RhNi4 in I4/mmm
functional: LDA+SOC
net magnetic moment μ: 0.58 μB/atom

Pu2O2Se in P-3m1
functional: DFT-LDA
net magnetic moment μ: 2.00 μB/atom

Mg4Ce2PtCu in Amm2
functional: AM05
net magnetic moment μ: 0.20 μB/atom

Tl2MoBr5I in I4mm
functional: hybrid DFT (HSE06)
net magnetic moment μ: 0.22 μB/atom

MgV4Co5 in P4/mmm
functional: DFT (PBEsol)
net magnetic moment μ: 0.64 μB/atom

Co2Pt4AuCu in P4mm, -3% biaxial strain in the (110) plane
functional: hybrid DFT (HSE06)
net magnetic moment μ: 0.68 μB/atom

Fe2NiB3 in R32, cell parameters taken from Fe2RuB3
functional: DFT-LDA
net magnetic moment μ: 0.17 μB/atom

Sr2CrTaO6 in Fm-3m, spins antiparallel between neighbouring (001) planes
functional: HLE17
net magnetic moment μ: 0.00 μB/atom

orthorhombic SrCuO2, +2% axial strain in the [010] direction
functional: DFT (r2SCAN)
net magnetic moment μ: 0.25 μB/atom

Pt2VTeSe5 in Cm
functional: hybrid DFT (HSE06)
net magnetic moment μ: 0.11 μB/atom

Ti2Ir2CoCuAl2 in P-4m2, 120° spin-spiral state
functional: DFT (r2SCAN)
net magnetic moment μ: 0.00 μB/atom

CrNiSn in F-43m
functional: WC
remark: not the ground state
net magnetic moment μ: 0.72 μB/atom